DFT results

formula  space group  case  functional  remark  result
hexagonal Co  P6₃/mmc  one boron atom captured by a single vacancy, ferromagnetic, vacancies in equilibrium, under 1 bar each of B2H6 and H2, if no compound forms  RPBE  not checked against measurements; beyond the dilute limit, so only a formal value  log10 of the solubility in B atoms per host atom (400 °C) 0.1; log10 of the solubility in B atoms per host atom (800 °C) 2.8
hexagonal Ru  P6₃/mmc  one boron atom captured by a single vacancy, vacancies in equilibrium, under 1 bar each of B2H6 and H2, if no compound forms  RPBE on rescaled r2SCAN geometries  not checked against measurements  log10 of the solubility in B atoms per host atom (100 °C) -17.7; log10 of the solubility in B atoms per host atom (400 °C) -6.8
Ti  P63/mmc  B trapped at a vacancy, vacancies in equilibrium, under 1 bar each of B2H6 and H2, if no compound forms  r2SCAN+rVV10 on rescaled r2SCAN geometries  not checked against measurements  log10 of the solubility in B atoms per host atom (100 °C) -2.2
TiAl  P4/mmm  interstitial B, under 1 bar each of B2H6 and H2, if no compound forms  r2SCAN+rVV10 on rescaled r2SCAN geometries  not checked against measurements; run without spin, though r2SCAN would give the crystal moments; beyond the dilute limit, so only a formal value  log10 of the solubility in B atoms per host atom (100 °C) 5.7; log10 of the solubility in B atoms per host atom (400 °C) 5.2; log10 of the solubility in B atoms per host atom (800 °C) 5.2
TaC  Fm-3m  interstitial B, under 1 bar each of B2H6 and H2, if no compound forms  PBEsol on rescaled r2SCAN geometries  not checked against measurements  log10 of the solubility in B atoms per host atom (100 °C) -42.5; log10 of the solubility in B atoms per host atom (400 °C) -21.1; log10 of the solubility in B atoms per host atom (800 °C) -11.1
Pt  Fm-3m  interstitial B, under 1 bar each of B2H6 and H2, if no compound forms  r2SCAN+rVV10 on rescaled r2SCAN geometries  the same calculation in r2SCAN missed its lab check on heats of solution; run without spin, though r2SCAN would give the crystal moments; beyond the dilute limit, so only a formal value  log10 of the solubility in B atoms per host atom (100 °C) 11.1; log10 of the solubility in B atoms per host atom (400 °C) 8.4; log10 of the solubility in B atoms per host atom (800 °C) 7.3
RhSi  Pnma  interstitial B, under 1 bar each of B2H6 and H2, if no compound forms  PBEsol on rescaled r2SCAN geometries  not checked against measurements  log10 of the solubility in B atoms per host atom (100 °C) -11.8; log10 of the solubility in B atoms per host atom (400 °C) -4.3